Computed values

Q: What does r2SCAN+rVV10 give for a surface Hf atom (bonded to 6 O; 0.9 Å below the adsorbate-free surface's top heavy atom) beside reacted AlMe2(OiPr) (split into C4H10AlO (on Hf and O) and CH3 (on Hf)) on clean monoclinic HfO2(001) surface (surface coverage 0.95 nm⁻²) (remark: the surface is metastable, as it has a lower form; other products may be lower)?
A: The shortest Hf-O bond distance is 1.98 Å and the longest Hf–O bond length is 2.26 Å.